First-principles data

r2SCAN+rVV10 run on adsorbate-free Ru(0001), band of the rock of CH3 bonded to N (mixed with the Ta-N stretch of N bonded to two C, Ru and Ta; the 4th highest in wavenumber of 4 such; one mode per cell) at the reacting site after the step Ta(NMe2)5 → Ta(NMe2)4* + NMe2*, supercell cross-section 1.0 nm² (remark: such values missed their lab check in r2SCAN+rVV10; the product may have lower forms) finished: harmonic frequency = 540 cm⁻¹, harmonic wavenumber after deuteration (H → D) = 468 cm⁻¹
r2SCAN+rVV10 run on clean alpha-Al2O3 (0001), band of the antisymmetric N-C stretch of CH3 bonded to N (the lower in wavenumber of 2 such; one mode per cell) at the reacting site after the step SiMe2(NMe2)2 → SiMe2(NMe2)* + NMe2*, supercell cross-section 1.4 nm² (remark: such values missed their lab check in r2SCAN+rVV10; other bonds also changed, which the equation doesn't show; the product may have lower forms) finished: harmonic frequency = 1035 cm⁻¹
rev-vdW-DF2 run on AlN(10-10) with all Al on-top sites singly occupied by OH and all N on-top sites by H, band of the O-H stretch of hydrogen-bonded OH bonded to Al (one mode per cell) at the reacting site after the step O-H* + SiMe3(NMe2) → O-SiMe3* + HNMe2, supercell cross-section 0.9 nm² (remark: the product may have lower forms) finished: harmonic frequency = 3542 cm⁻¹
r2SCAN+rVV10 run on OH-terminated α-cristobalite SiO2(101) with 4.9 single Si-OH groups per nm², band of the symmetric N-C stretch of CH2 bonded to C and N (mixed with the rock of CH3 bonded to C; C-C stretch of CH3 bonded to C; one mode per cell) at the reacting site after the step O-H* + Hf(NEt2)4 → O-Hf(NEt2)3* + HNEt2, supercell cross-section 1.6 nm² (remark: such values missed their lab check in r2SCAN+rVV10; the product may have lower forms) finished: harmonic frequency = 859 cm⁻¹